According to r2SCAN+SOC, the (101) surface of Tl2PtCl4Br2 (I4/mmm) (22.8 Å film) (remark: doubtful: it includes the strain energy of another functional's geometry) has a surface energy of 0.08 J/m^2.

According to DFT-HSE06, the (110) surface of FePd3Cu (Cmcm) (7.6 Å film) (remark: doubtful: it includes the strain energy of another functional's geometry) has a surface energy of 1.66 J/m^2.

According to DFT-HSE06, the tetragonal Ti5GeSb2 (101) surface (I4/mcm) (11.5 Å thick film) (remark: doubtful: it includes the strain energy of another functional's geometry) has a surface energy of 1.59 J/m^2.

According to DFT-HSE06, the tetragonal MgSc2Fe (110) surface (P4/mmm) (11.0 Å thick film) (remark: doubtful: it includes the strain energy of another functional's geometry) has a surface energy of 1.73 J/m^2.

According to WC, the trigonal Ca3Zn2Ga (11-20) surface (P-3m1) (7.7 Å thick film) (remark: doubtful: it includes the strain energy of another functional's geometry) has a surface energy of 0.95 J/m^2.

At the DFT-HSE06 level, the orthorhombic dicopper tin trisulfide (010) surface (Fdd2) (17.1 Å thick film) (remark: doubtful: it includes the strain energy of another functional's geometry) shows a surface energy of 0.43 J/m^2.

According to DFT-HSE06, the tetragonal Sc3Pt2In (101) surface (P4/mmm) (9.4 Å thick film) (remark: doubtful: it includes the strain energy of another functional's geometry) has a surface energy of 1.54 J/m^2.

According to DFT-PBEsol, the rhombohedral RbCrF6 (11-20) surface (R-3) (3.8 Å thick film) has a surface energy of 0.09 J/m^2.

According to MACE-MPA-0 (machine-learned potential), the tetragonal PdPb2 (100) surface (I4/mcm) (13.8 Å thick film) has a surface energy of 0.50 J/m^2.

At the PBEsol+SOC level, the tetragonal PrFe2Si2 (101) surface (I4/mmm) (3.6 Å thick film) shows a surface energy of 1.90 J/m^2.

According to DFT-HSE06, the monoclinic Sc2Ni6Si (100) surface (C2/m) (8.3 Å thick film) (remark: doubtful: it includes the strain energy of another functional's geometry) has a surface energy of 1.99 J/m^2.

At the DFT-HSE06 level, the orthorhombic Rh2AgZn3 (010) surface (Cmmm) (6.3 Å thick film) (remark: doubtful: it includes the strain energy of another functional's geometry) shows a surface energy of 1.65 J/m^2.